formula  space group  case  functional  remark  highest optical phonon frequency at Γ [cm-1]
ScAl3O6  P-3m1  at 12 GPa  PBE  without LO-TO splitting  795
LaYS3  P3m1  +2.4% [0001] uniaxial strain  PBE  without LO-TO splitting  281
MgInGaO4  Imma  -  MACE-MPA-0 (machine-learned potential)  without LO-TO splitting  611
ordered In0.5Ga0.5S0.25Se0.75  P3m1  -2% [11-20] uniaxial strain  SevenNet-0+D3(BJ) (machine-learned potential)  without LO-TO splitting  269
rock salt YN  -  +1.6% [110] uniaxial strain  PBE  without LO-TO splitting  197
antiperovskite La3InN  Pm-3m  -3% biaxial strain in the (001) plane  PBEsol  without LO-TO splitting  367
GeTiO3  Pm-3m  -  PBE  without LO-TO splitting  540
L10 NiFe  -  -  PBEsol  without LO-TO splitting  300
L12 Co3Pt  -  at 10 GPa  SevenNet-l3i5 (machine-learned potential)  without LO-TO splitting  246
ScLiSTe  Pmm2  -  PET-OMAD-S (machine-learned potential)  without LO-TO splitting  409
MnFeCo2Ni4  Pmm2  -  MEAM (force field)  without LO-TO splitting  295
ScOBiS2  P4/nmm  -  r²SCAN+D3(BJ)  without LO-TO splitting  546
AgAl3  P4/mmm  (001)-plane biaxial strain: -3%  PBE  without LO-TO splitting  308
ordered MgGe0.5Si0.5N2  Pc  -  r2SCAN  without LO-TO splitting  894
Mg2GeTiO6  P4/mmm  -  rigid-ion Morse (force field)  without LO-TO splitting  825
ordered K0.5Na0.5H  P4/mmm  applied [110]–[001] shear of +1.5%  PET-OMat-S (machine-learned potential)  without LO-TO splitting  797